I4/mmm SrGa4(101)/Fdd2 Au2O3(100) interface
functional: r²SCAN+rVV10
remark: this method failed a lab check: work of separation
work of separation: 4.54 J/m2

Fm-3m TbTe(100)/Pbam PbZrO3(001) interface
functional: r²SCAN+rVV10
minimum atom–atom distance between film and substrate: 2.26 angstrom
interfacial dipole shift: 1.14 eV

P42/mnm TiO2(100) on Pnma TlF3(010)
functional: r²SCAN+rVV10 with HSE06 band edges
VBM of TiO2 relative to TlF3: 2.42 eV
CBM of TiO2 relative to TlF3: 2.56 eV

interface of KTaO3 with KTa0.5Sb0.5O3 grown on GdScO3(001)
functional: a dielectric-dependent hybrid + spin-orbit coupling
remark: this method failed a lab check: barrier for electrons
CBM of KTa0.5Sb0.5O3 relative to KTaO3: 1.02 eV

Pmc2_1 ScAlN2(110) [wurtzite (10-10)] deposited on Pn-3m SiC2N4(110)
functional: r²SCAN+rVV10 with HSE06 band edges
VBM of ScAlN2 relative to SiC2N4: 0.941 eV
CBM of ScAlN2 relative to SiC2N4: -0.412 eV

I-42d CuInS2(110) deposited on Pnma La2TiO5(100), coincidence cell 2
functional: r²SCAN+rVV10 with HSE06 band edges
VBM of CuInS2 relative to La2TiO5: 2.22 eV
CBM of CuInS2 relative to La2TiO5: -1.68 eV

BiTeI on HfNBr
functional: r²SCAN+rVV10
areal binding energy: 11.8 meV/Å^2
interlayer spacing: 3.62 angstrom
dipole-induced potential step at the interface: 0.0431 eV

Pm-3m KHgF3(100) covered by Pbam Ti9Se2(010)
functional: r²SCAN+rVV10 with HSE06 band edges
remark: this method failed a lab check: a barrier's change between two metals on one substrate
n-type Schottky barrier height: 0.166 eV
p-type Schottky barrier height: 2.00 eV

In0.25Ga0.75N/GaN on GaN(0001)
functional: HSE06 + spin-orbit coupling
remark: this method failed a lab check: barrier for holes
VBM of In0.25Ga0.75N relative to GaN: 0.271 eV

R3m GeTe(11-20)/R-3c NaNO3(10-14) interface
functional: r²SCAN+rVV10
work of separation: 0.229 J/m2
minimum atom–atom distance between film and substrate: 2.87 angstrom
interfacial dipole shift: 0.119 eV

Hf(0001)/monolayer GeSe contact
functional: r²SCAN+rVV10 with HSE06 band edges
remark: the sheet didn't stay whole; this method failed a lab check: a barrier's change between two contacts, against spectra
n-type Schottky barrier height: 1.24 eV
p-type Schottky barrier height: 0.626 eV

P42/nmc ZrO2(001) on I4/mcm Ba3TiS5(001)
functional: r²SCAN+rVV10
work of separation: 1.20 J/m2
minimum atom–atom distance between film and substrate: 2.43 angstrom
interfacial dipole shift: -0.414 eV

ZrN(100)/monolayer WSSe (Se side down) contact
functional: r²SCAN+rVV10
rigid work of separation: 0.875 J/m2
interfacial spacing: 3.05 angstrom
work function Φ of the contact: 2.16 eV
vacuum level with the sheet relative to that without it: 2.16 eV

Pm-3m NdB6(111)/P-6m2 MoC(11-20) interface
functional: r²SCAN+rVV10
work of separation: 3.40 J/m2
minimum atom–atom distance between film and substrate: 1.62 angstrom
CPD: -0.134 eV

R-3m Ba3Nb2O8(01-12) deposited on I4/mmm Ba2SnO4(001)
functional: r²SCAN+rVV10 with HSE06 band edges
VBM of Ba3Nb2O8 relative to Ba2SnO4: -1.77 eV
CBM of Ba3Nb2O8 relative to Ba2SnO4: 0.00174 eV

Fm-3m K2O(111) on Pmn21 Ag3PS4(010)
functional: r²SCAN+rVV10
work of separation: 0.308 J/m2
minimum atom–atom distance between film and substrate: 3.11 angstrom
interfacial dipole shift: -1.97 eV